Simulation summary

crystal & case & functional & result \\
\hline
MoO$_2$(OH)-OMoO$_2$OH cluster model of MoO$_3$ at the second transition state of molybdenum–oxygen bond scission by HF$_2$⁻ in aqueous medium & 2 further explicit waters, etchant at 1 mol/L, a path on which the metal first binds the new group; at this point: Mo-F forms and H transfer & B3LYP-D4/C-PCM & Mo-O bond distance (bond to the leaving group) 1.933 Å; absolute value of the imaginary frequency 274 cm^-1; incipient Mo–F bond length 2.473 Å; bond angle between the attacking and departing groups 82 deg \\
transition state of the gas-phase protolysis MoO2(acac)2 + (CH3)3CNH2 → MoO2((CH3)3CNH)(acac) + Hacac & singlet path; Hacac: acetylacetone (enol), acac: acetylacetonate & ωB97X-D3(BJ) & bond-breaking Mo···O distance 2.30 Å; Mayer bond index of the breaking Mo···O bond 0.29; bond-breaking H···N distance 1.61 Å; Mayer bond index of the breaking H···N bond 0.18; d(Mo–N) of the forming bond 2.04 Å; MBO of the forming Mo–N bond 0.82 \\